Computed values

HSE06+D3 predicts that Cu3BI6 (space group P1) has a magnetization M of 0.00 Bohr magnetons per atom.

DFT-HSE06 gives KRaTeF (space group P4/nmm) a magnetization M of 0.00 Bohr magnetons per atom.

DFT-r2SCAN gives Rb2KAgF6 (space group P2_1/c) a magnetization M of 0.00 Bohr magnetons per atom.

r2SCAN+rVV10 gives Na2PoI6 (space group P-31m) a magnetization M of 0.00 Bohr magnetons per atom.

r2SCANh gives UVF6 (space group Fm-3m) a magnetization M of 0.62 Bohr magnetons per atom.

r2SCAN+rVV10 gives Cs4Au3PH2 (space group Amm2) a magnetization M of 0.00 Bohr magnetons per atom.

r2SCAN+rVV10 gives MgAs4 (space group P2_1/c) a magnetization M of 0.00 Bohr magnetons per atom.

DFT-PBE predicts that CsCuF4 (space group P4/mmm) has a magnetization M of 0.00 Bohr magnetons per atom.

DFT-r2SCAN gives ZnSiAs2 (space group Pna2_1) a magnetization M of 0.00 Bohr magnetons per atom.

DFT-r2SCAN gives YMnGe (space group Pnma) a magnetization M of 0.00 Bohr magnetons per atom.

DFT-r2SCAN predicts that Cs3YF6 (space group R-3c) has a magnetization M of 0.00 Bohr magnetons per atom.

DFT-r2SCAN predicts that LaIrPbH2 (space group P6_3/mmc) has a magnetization M of 0.00 Bohr magnetons per atom.

r2SCAN+U predicts that MnInGaO4 (space group R3m) has a magnetization M of 0.00 Bohr magnetons per atom.

r2SCAN+U predicts that Tl2MnF6 (space group F-43m) has a magnetization M of 0.00 Bohr magnetons per atom.

DFT-r2SCAN predicts that CsCoO2 (space group Cc) has a magnetization M of 0.00 Bohr magnetons per atom.

DFT-r2SCAN gives KNi2Te3 (space group R-3m) a magnetization M of 0.00 Bohr magnetons per atom.

r2SCAN+rVV10 gives Cs2HfO3 (space group Cmcm) a magnetization M of 0.00 Bohr magnetons per atom.

DFT-r2SCAN gives ScRhBi (space group F-43m) a magnetization M of 0.00 Bohr magnetons per atom.

r2SCAN+U gives Ra2VSi2O7Br (space group P4bm) a magnetization M of 0.00 Bohr magnetons per atom.

DFT-r2SCAN gives Ca4Gd3I17 (space group P1) (remark: the magnetic order is undecided) a magnetization M of 0.88 Bohr magnetons per atom.

r2SCAN+rVV10 gives Nb5Se2 (space group I4/mmm) a magnetization M of 0.00 Bohr magnetons per atom.

r2SCAN+rVV10 predicts that Ti4NiBe (space group P4/mmm) has a magnetization M of 0.00 Bohr magnetons per atom.

r2SCAN+U gives NaCrGe2O6 (space group C2/c) (remark: the magnetic order is undecided) a magnetization M of 0.30 Bohr magnetons per atom.

r2SCAN+U predicts that TbCrO4 (space group P2_1/c) (remark: 4f moments left out) has a magnetization M of 0.17 Bohr magnetons per atom.